Simulation summary

bare NiSi (010) substrate (Pnma axes, b < a, c), Cl atom (in Cl3MoO; bonded to Mo) of reacted MoOCl4 (split into Cl3MoO (on Ni and Si) and Cl (on Si)), adsorption density 0.89 nm⁻² by r²SCAN ΔSCF on r²SCAN+rVV10 geometries (remark: its lab check passed, but had no case like this; the thin slab distorts; the surface is metastable, as it has a lower form; other products may be lower) -> core-level Cl 2p3/2 binding energy (from the Fermi level, calibrated to one measured line) 197.97 eV
P on Si sites of the (011) twin boundary in the C54 polymorph of TiSi₂, solute loading 3.53 atoms nm⁻², a the shortest axis, c the longest by LAK + Landauer transport (remark: the same calculation in r2SCAN missed its lab check on pure metals' clean boundaries; the solute hardly binds there; the solute's site lies off the boundary plane; may not be converged) -> specific resistance added to the clean boundary's 0.181 fΩ m², specific resistance 0.995 fΩ m², mean electron reflection probability 38.0 %, Landauer conductance per area 0.3819 ×10¹⁵ S/m²
adsorbate-free CoSi₂(111) cut to expose an intact Si-Co-Si sandwich layer, O atom (bonded to 2 Si of the surface) of reacted O3 (split into 2 × O (on Si) and O (on Co and Si)), adsorption density 0.91 nm⁻² by r²SCAN ΔSCF on r²SCAN+rVV10 geometries (remark: not checked against measurements; other products may be lower) -> core-level O 1s binding-energy shift (relative to O bonded to O in gaseous O3, after adding the adsorbate-free surface's work function) -5.50 eV, initial-state part of the O 1s shift (relative to O bonded to O in gaseous O3, after adding the adsorbate-free surface's work function) -1.92 eV, final-state (screening) part of the O 1s shift (relative to O bonded to O in gaseous O3, after adding the adsorbate-free surface's work function) -3.58 eV
Zn at the Σ13 (314̄0)[0001] symmetric tilt grain boundary in hcp Ru, on a Ru site at a distance of 0.6 Å from the grain boundary plane, 1 solute atom per 0.83 nm² of boundary by r²SCAN (remark: this method missed its lab check) -> segregation energy from a substitutional site in bulk Ru (negative if bound) -0.76 eV
(0001) surface of β-Si₃N₄ bearing 6.0 Si-H bonds and 6.0 NH groups per square nanometer, reaction Si-H* + RuO4 → Si-(RuO4·H)*, A = 1.50 nm², P = 10 Pa by transition-state theory on r²SCAN+rVV10 (remark: this method missed its lab check on sticking probabilities; an electron probably moves on adsorption) -> Arrhenius activation energy of the reaction from the adsorbed state (250 °C) 0.33 eV, log10 of the prefactor of the reaction from the adsorbed state in s⁻¹ (250 °C) 12.2, log10 of the rate constant of the reaction from the adsorbed state in s⁻¹ (250 °C) 9.1
monoclinic Ga₂O₃, zinc-for-gallium substitution (Zn(Ga)), charge +1, spin 1, on the Ga site with 4 O at a mean 1.84 Å, about Cs symmetry, nucleus: Zn with 4 O at 1.85 to 2.01 Å, part of the defect, 2.01 Å from the atom with the most spin by HSE (remark: the isotropic part lacks core polarization) -> principal ⁶⁷Zn hyperfine value (smallest in size) -11.2 MHz, principal ⁶⁷Zn hyperfine value (middle in size) -12.8 MHz, principal ⁶⁷Zn hyperfine value (largest in size) -13.4 MHz
3C-SiC, gallium-for-silicon substitution (Ga(Si)), in the q = -1 charge state by r²SCAN -> displacement of Ga from the lattice site 0.00 Å
sublimation 1/3 Cu3(C5HF6N2)3(s) → CuC5F6HN2(g) (C5HF6N2 has SMILES FC(F)(F)c1cc(C(F)(F)F)[n-]n1), P1̄ phase, molecular solid, 2 formula units in each primitive cell by rev-vdW-DF2 (remark: this method missed its lab check on differences between like compounds; probably too high, as the crystal has no thermal expansion or disorder; a very soft mode may overstate the entropy and pressure) -> sublimation entropy at 298 K and 1 bar 239 J/(mol K)
O-deficient orthorhombic Pca2_1 ZrO₂ with uncompensated vacancies on 1.56% of the O sites, epitaxial (111) film, in-plane biaxial strain of 0%, Zr₃₂O₆₃ supercell by r²SCAN (remark: not checked against measurements) -> mean static permittivity (at fixed strain) 25.8, static permittivity normal to the film (at fixed strain) 25.9, mean optical permittivity 5.25, static permittivity along the long axis a (at fixed strain) 22.0, static permittivity along b (at fixed strain) 27.8, static permittivity along the polar axis c (at fixed strain) 27.6
5-layer stack of BN in Ab Ca Ac Ba Ab stacking, sites labeled bottom to top, uppercase for anions and lowercase for cations by rev-vdW-DF2 with spin-orbit coupling (remark: not checked against measurements) -> conduction band minimum relative to the vacuum above (at M) -1.931 eV, share of the conduction band minimum on layer 1 from the bottom 14 %, share of the conduction band minimum on layer 2 from the bottom 37 %, share of the conduction band minimum on layer 3 from the bottom 33 %, share of the conduction band minimum on layer 4 from the bottom 14 %, share of the conduction band minimum on layer 5 from the bottom 2 %
a-HfO₂/a-InGa₃Zn₂O₈ interface with a nearby oxygen vacancy, 2.5 Å into the amorphous InGa3Zn2O8 from interface 1, total charge +1, reaction: H in the O vacancy → the vacancy + H on a nearby anion by HSE (remark: one path at one site in one model; not checked against measurements) -> forward barrier 0.78 eV, reverse barrier 0.82 eV, reaction energy (final less initial state) -0.04 eV
cubic InP (F4̄3m), oxygen-for-phosphorus substitution (O(P)), in the q = -1 charge state by HSE (remark: from a small supercell, whose images affect the defect strongly) -> on-site force constant of O (in any direction) 4.3 eV/Å²
gas-phase dissociation SnMe3(OSiH3)⁺ → SnMe2(OSiH3)⁺ + CH3 by ωB97M-V//ωB97X-D3(BJ) (remark: not checked against measurements) -> dissociation energy at 0 K 0.71 eV
reaction Ni(dmap)2* → Ni(dmap)* + dmap* on Ni-terminated δ-Ni2Si(100) (axes b < a < c), dmap: 1-dimethylamino-2-propoxide by harmonic transition-state theory on optB88-vdW//rev-vdW-DF2 (remark: the same calculation in rev-vdW-DF2 missed its lab check on barriers; DFT didn't follow the whole path) -> log10 of the forward rate constant in s⁻¹ (200 °C) 8.4, log10 of the forward rate constant in s⁻¹ (300 °C) 9.3, log10 of the forward rate constant in s⁻¹ (400 °C) 10.0, log10 of the backward rate constant in s⁻¹ (300 °C, per site at unit coverages) -5.8, log10 of the reaction probability per collision from the gas (300 °C) 0.0
α-AlF3(01-12) with one added AlF3 unit, reaction Al* + F* + Zn(C2H5)2(g) → Al(C2H5)* + ZnF(C2H5)(g) at the added Al atom (originally bonded to 5 F), 1.92 nm² cell by RPBE//r²SCAN+rVV10 (remark: not checked against measurements) -> reaction energy of the ligand's uptake 0.56 eV
gas-phase dissociative ionization e⁻ + Zr(OMe)3 → Zr(OMe)2⁺ + OCH3 + 2 e⁻ by PBE0-D3(BJ)//ωB97X-D3(BJ) (remark: not checked against measurements) -> thermochemical threshold energy at 0 K 10.71 eV
the gas-phase dissociation CF3CF2CHF2⁺ → C2F5⁺ + CHF2, parent molecule: 1,1,1,2,2,3,3-heptafluoropropane by ωB97M-V//ωB97X-D3(BJ) (remark: not checked against measurements) -> dissociation energy at 0 K 1.35 eV
non-crystalline In–Ga–Zn oxide with [In]:[Ga]:[Zn] = 5:1:6, H atom (neighbours Zn at 1.66 Å (which has 3 O), Zn at 1.72 Å (3 O); nearest O at 2.71 and 2.72 Å) at interstitial H (charge -1; as H on metal; nearest metals Zn at 1.7 Å, Zn at 1.7 Å, Ga at 2.8 Å, Zn at 3.0 Å and In at 3.1 Å) by LAK on r²SCAN geometries (remark: such values missed their lab check, which had only other elements; a learned potential made the glass; usually not the lowest form at this charge) -> quadrupole coupling C_Q of ²H 0.060 MHz, field-gradient asymmetry η 0.38
AlN(0001), with NH2 on three in four of the top Al atoms and NH3 on the rest, bis(acetylacetonato)dicarbonylruthenium adsorbed, 1.00 nm² cell by ωB97M-V//r²SCAN+rVV10 (remark: not checked against measurements; crowded by its periodic images; the polar slab has an unscreened field) -> molecular adsorption energy (negative if bound) -0.82 eV
rutile GeO2 (P42/mnm), vacancy of O, charge +1, spin 1/2, about C2v symmetry, nucleus: Ge with 5 O at 1.78 to 1.85 Å, 3.7 Å from the atom with the most spin by r²SCAN on HSE06 geometries (remark: this charge is never the stable one) -> quadrupole coupling eQVzz/h of ⁷³Ge -21.8 MHz, net spin on the atom (in its Voronoi cell) 0.056 electrons
low-density amorphous InGaZnO₄ (5.24 g/cm³), 24 Zn atoms, quenched structure 2, no defects by r²SCAN with semicore states (remark: such values missed their lab check; a learned potential made the glass) -> mean size of the quadrupole coupling C_Q of ⁶⁷Zn (over all) 25.5 MHz, mean size of the quadrupole coupling C_Q of ⁶⁷Zn (over the 17 bonded to 4 O) 26.8 MHz, mean size of the quadrupole coupling C_Q of ⁶⁷Zn (over the 7 bonded to 5 O) 22.4 MHz
amorphous SiO₂ surface with an OH density of 4.1 nm⁻², MoOCl4 adsorbed on a full inhibitor layer of trimethoxy(propyl)silane (bound by Si(nPr)(OMe)3 + H* → SiC5H13O2* + CH4O; 2.8 per nm²), A = 1.45 nm², P = 10 Pa by transition-state theory on optB88-vdW//r²SCAN+rVV10 (remark: not checked against measurements; one patch of a glass that a learned potential made; the slab has a lower form; with estimated vibrations) -> log10 of the equilibrium fractional coverage by the intact molecule, ignoring reactions (400 °C) -8.6
HfO₂ (monoclinic, (001) orientation) on SiO₂ (amorphous), Hf atom (bonded to 6 O at 1.88 to 2.73 Å; 2.6 Å from the defect's centre; 0.7 Å into the monoclinic HfO2 from the interface) at an O vacancy (charge +2; 2.6 Å into the monoclinic HfO2 from the interface) in a stack by HSE06 ΔSCF (remark: atoms' shifts narrowly missed their lab check; one small model of the interface; the frozen core made Hf's shifts 21% too large in test molecules) -> core-level Hf 4f binding-energy shift (relative to the same atom without the defect) 0.67 eV
180° polarization domain wall on the (100) plane of orthorhombic HfO₂ (space group No. 29, Pca2_1), 0% a-axis and +3% b-axis strain transverse to the polar axis, tetragonal pattern maintained, polar layers in registry by r²SCAN+rVV10 (remark: not checked against measurements) -> wall energy 213.1 mJ/m², barrier for the whole wall to move one step (with oxygen staying in its cation tetrahedron) 128.6 mJ/m², change in polarization across the wall (with oxygen staying in its cation tetrahedron) 99.9 μC/cm², expansion across the wall 4 pm
surface reaction HCO_ads → CH_ads + O_ads on single-crystal Ni(111) by harmonic transition-state theory on optB88-vdW//rev-vdW-DF2 (remark: the same calculation in rev-vdW-DF2 missed its lab check on barriers) -> log10 of the forward rate constant in s⁻¹ (200 °C) 2.5, log10 of the forward rate constant in s⁻¹ (300 °C) 4.3, log10 of the forward rate constant in s⁻¹ (400 °C) 5.5, log10 of the backward rate constant in s⁻¹ (300 °C, per site at unit coverages) 0.4
AlMe2Cl adsorbed on Si(100)-(2×1), with one Cl on each dimer atom, coverage 0.85 per nm², intact by RPA@PBEsol//r²SCAN+rVV10 (remark: not checked against measurements; counts from the monomer, though the vapour can be largely dimers; at best metastable, as a reacted form is lower in r2SCAN+rVV10) -> adsorption energy (negative if bound) -0.30 eV
amorphous SiCN:H with a hydrogen content of 39 at.% (simulation cell Si₃₆N₂₂C₂₈H₅₄), reaction Si-H + H2O → Si-OH + H2 of one molecule with one Si-H bond, at one 1.5 Å bond picked as typical, with the attacked Si bonded to 1 H, 1 N and 2 C, and the leaving H to 1 Si, in the product by r²SCAN+rVV10 (remark: the glass is a bond-switching model) -> distance from the attacked Si to the molecule's O 1.66 Å
reaction cyclo[CH(Si)CHCHCHCH]* → (Cp)* + Si* on Si-terminated MnP-type RhSi(011) (axes b < a < c) by rev-vdW-DF2 (remark: not checked against measurements) -> reaction energy (each species adsorbed separately) -0.04 eV
zincblende GeSi, indium-for-germanium substitution (In(Ge)) by HSE (remark: a further charge may be stable; not checked against measurements) -> highest stable charge 0.00 e, lowest stable charge -1 e
gas-phase dissociative electron attachment e⁻ + SnMe(NMe2)3 → Sn(NMe2)3⁻ + CH3 by PBE0-D3(BJ)//ωB97X-D3(BJ) (remark: not checked against measurements) -> thermochemical threshold energy at 0 K 0.41 eV
vacancy of Se in unsupported monolayer SnSe in the puckered phase by rev-vdW-DF2 (remark: one charge is never the lowest in HSE06 (negative U); an unsure charge correction; such values missed their lab check) -> transition level above valence band (-1/-2) 1.08 eV, transition level below conduction band (-1/-2) -0.07 eV, transition level relative to the vacuum level (-1/-2) -3.45 eV
W at the Rh Σ3 (111)[11̄0] symmetric tilt GB (fcc), energetically preferred site, 0.75 nm² of boundary area per solute atom by r²SCAN -> shortest W-Rh distance from the solute 2.66 Å, Bader charge of the W solute 1.18 e, Voronoi volume of the W solute 13.5 Å³